Computed values

Q: What does GGA-PBEsol give for a sheet of CdTiBr3Cl3 (remark: doubtful: the cell and its end members may not have kept one structure)?
A: The mixing energy relative to isostructural CdTiCl$_6$ and CdTiBr$_6$ sheets is -2.237 meV atom⁻¹.